First-principles data

Within DFT-PBEsol, Ba-doped polar orthorhombic HfO2 (Pca2₁) with Ba on 3.12% of cation sites and charge-compensating vacancies on 1.56% of O sites (coherent with the (001) plane of the polar phase at 0% biaxial strain, in its own most stable orientation, one SQS supercell (Hf31BaO63)) (remark: not checked against measurements) is found to have an energy relative to the polar Pca21 film of 0.0 meV per formula unit.
Sc-substituted m-phase Hf0.5Zr0.5O2 (P21/c) with a Sc cation fraction of 6.25% and a compensating O-vacancy fraction of 1.56% (coherent with the (001) plane of the polar phase at -2% biaxial strain, in its own most stable orientation, one SQS supercell (Hf15Zr15Sc2O63)) was studied in DFT-r2SCAN (remark: not checked against measurements), where its energy relative to the polar Pca21 film equals -43.2 meV per formula unit.
Sr-doped polar orthorhombic HfO2 (Pca2₁) with Sr on 3.12% of cation sites and charge-compensating vacancies on 1.56% of O sites (coherent with the (111) plane of the polar phase at +1% biaxial strain, in its own most stable orientation, one SQS supercell (Hf31SrO63)) was studied in DFT-r2SCAN (remark: not checked against measurements), where its energy relative to the polar Pca21 film equals 0.0 meV per formula unit.
Within DFT-PBEsol, Sr-doped polar orthorhombic ZrO2 (Pca2₁) with Sr on 3.12% of cation sites and charge-compensating vacancies on 1.56% of O sites (coherent with the (001) plane of the polar phase at 0% biaxial strain, in its own most stable orientation, one SQS supercell (Zr31SrO63)) (remark: not checked against measurements) is found to have an energy relative to the polar Pca21 film of 0.0 meV per formula unit.
orthorhombic antipolar ZrO2 (space group No. 61, Pbca) containing yttrium on 6.25% of its cation sites and charge-balancing oxygen vacancies on 1.56% of its O sites (coherent with the (001) plane of the polar phase at -1% biaxial strain, in its own most stable orientation, one SQS supercell (Zr30Y2O63)) was studied in DFT-r2SCAN (remark: not checked against measurements), where its energy relative to the polar Pca21 film equals -10.4 meV per formula unit.
polar orthorhombic (Pca21) ZrO2 with Ti on 6.25% of the cation sites (coherent with the (111) plane of the polar phase at +2% biaxial strain, in its own most stable orientation, one SQS supercell (Zr30Ti2O64)) was studied in DFT-PBEsol (remark: not checked against measurements), where its energy relative to the polar Pca21 film equals 0.0 meV per formula unit.
Within DFT-PBEsol, antipolar orthorhombic (Pbca) Hf0.5Zr0.5O2 with La on 6.25% of the cation sites and compensating vacancies on 1.56% of the O sites (clamped to the polar phase's (111) plane at +1% biaxial strain, in its own lowest orientation, one quasi-random Hf15Zr15La2O63 cell) (remark: not checked against measurements) is found to have an energy relative to the polar Pca21 film of -8.1 meV per formula unit.
Within DFT-r2SCAN, P21/c-phase HfO2 with an uncompensated oxygen-vacancy concentration of 3.12% of oxygen sites (epitaxially matched to polar-phase (111) at -2% in-plane biaxial strain, oriented to minimize its own energy, Hf32O62 cell) (remark: not checked against measurements; the monoclinic phase is strongly distorted) is found to have an energy relative to the polar Pca21 film of -3.4 meV per formula unit.
antipolar orthorhombic (Pbca) Hf0.5Zr0.5O2 with Ce on 6.25% of the cation sites (clamped to the polar phase's (111) plane at +2% biaxial strain, in its own lowest orientation, one quasi-random Hf15Zr15Ce2O64 cell) was studied in r2SCAN+rVV10 (remark: not checked against measurements), where its energy relative to the polar Pca21 film equals -7.0 meV per formula unit.
antipolar orthorhombic (Pbca) Hf0.5Zr0.5O2 with Gd on 6.25% of the cation sites and compensating vacancies on 1.56% of the O sites (clamped to the polar phase's (111) plane at 0% biaxial strain, in its own lowest orientation, one quasi-random Hf15Zr15Gd2O63 cell) was studied in DFT-r2SCAN (remark: not checked against measurements), where its energy relative to the polar Pca21 film equals -8.8 meV per formula unit.
Ga-substituted m-phase Hf0.5Zr0.5O2 (P21/c) with a Ga cation fraction of 6.25% and a compensating O-vacancy fraction of 1.56% (coherent with the (001) plane of the polar phase at -1% biaxial strain, in its own most stable orientation, one SQS supercell (Hf15Zr15Ga2O63)) was studied in DFT-PBEsol (remark: not checked against measurements), where its energy relative to the polar Pca21 film equals -40.8 meV per formula unit.
Within DFT (LDA), antipolar orthorhombic (Pbca) ZrO2 with Ca on 3.12% of the cation sites and compensating vacancies on 1.56% of the O sites (clamped to the polar phase's (001) plane at +3% biaxial strain, in its own lowest orientation, one quasi-random Zr31CaO63 cell) (remark: not checked against measurements) is found to have an energy relative to the polar Pca21 film of -32.4 meV per formula unit.